{"formula": "amorphous SiO2 sandwiched between two Pt(111) electrodes", "case": "Pt atom (bonded to 1 O at 2.17 Å and 8 Pt at 2.63 to 2.93 Å; in the electrode's outer plane) in a stack", "xc": "LAK ΔSCF on r2SCAN geometries", "remark": "atoms' shifts narrowly missed their lab check; one small model of the interface; the stack has a lower, rebuilt form", "core-level Pt 4f binding-energy shift (relative to the mean line inside the electrode) [eV]": 0.09}
{"formula": "amorphous Al2O3 between Pt(111) electrodes", "case": "Pt atom (bonded to 9 Pt at 2.70 to 2.84 Å and 2 Al at 2.83 to 2.96 Å; in the electrode's outer plane) in a stack", "xc": "PBEsol ΔSCF on r2SCAN geometries", "remark": "atoms' shifts narrowly missed their lab check; one small model of the interface", "core-level Pt 4f binding-energy shift (relative to the mean line inside the electrode) [eV]": -0.07, "initial-state part of the Pt 4f shift (relative to the mean line inside the electrode) [eV]": -0.28, "final-state (screening) part of the Pt 4f shift (relative to the mean line inside the electrode) [eV]": 0.21}
{"formula": "monoclinic HfO2(010) between Pt(111) electrodes", "case": "Pt atom (bonded to 9 Pt at 2.69 to 3.02 Å and 2 Hf at 3.13 to 3.29 Å; 0.3 Å outside the electrode's outer plane) in a stack", "xc": "r2SCAN ΔSCF", "remark": "atoms' shifts narrowly missed their lab check; one small model of the interface", "core-level Pt 4f binding-energy shift (relative to the mean line inside the electrode) [eV]": -0.15}